wurtzite AlN (space group P63mc), B on Al's site next to Mg on Al's site, charge 0, spin 1/2, about Cs symmetry, nucleus: B with 3 N at 1.47 to 1.54 Å, part of the defect, 2.77 Å from the atom with the most spin by PBEsol on HSE06 geometries => ¹¹B Fermi contact term A_iso 1.17 MHz, ¹¹B anisotropic hyperfine constant b (A∥ = a + 2b) 0.61 MHz, ¹¹B quadrupolar coupling constant CQ 3.31 MHz, ∫(ρ↑ − ρ↓) dV over the atom's Voronoi cell 0.003 electrons
zinc-blende boron nitride, Si_{B}–V_{N} complex, charge 0, spin 1, about C3v symmetry, nucleus: B with 3 N at 1.54 to 1.56 Å and 1 Si at 2.18 Å, 2.18 Å from the atom with the most spin, mean of 3 alike by PBEsol on HSE06 geometries => ¹¹B Fermi contact term A_iso 71.7 MHz, ¹¹B anisotropic hyperfine constant b (A∥ = a + 2b) 12.4 MHz, ¹¹B quadrupolar coupling constant CQ 0.43 MHz, ∫(ρ↑ − ρ↓) dV over the atom's Voronoi cell 0.335 electrons
α-quartz silicon(IV) oxide (space group P3_221), B_{Si}–Na_{i} complex, charge +1, spin 1/2, about C1 symmetry, nucleus: B with 3 O at 1.35 to 1.39 Å, part of the defect, 2.57 Å from the atom with the most spin by PBEsol on HSE06 geometries (remark: not fully relaxed) => ¹¹B Fermi contact term A_iso -0.71 MHz, ¹¹B anisotropic hyperfine constant b (A∥ = a + 2b) 0.90 MHz, ¹¹B quadrupolar coupling constant CQ 3.07 MHz, ∫(ρ↑ − ρ↓) dV over the atom's Voronoi cell -0.002 electrons
sinoite (disilicon dinitride oxide), Al_{Si}–B_{Si} complex, charge -1, spin 1/2, about C1 symmetry, nucleus: B with 1 O at 1.46 Å and 3 N at 1.57 to 1.62 Å, part of the defect, 1.62 Å from the atom with the most spin by r²SCAN on HSE06 geometries (remark: in a test radical the isotropic part was over 25% off the all-electron value) => ¹¹B Fermi contact term A_iso -17.0 MHz, ¹¹B anisotropic hyperfine constant b (A∥ = a + 2b) 1.89 MHz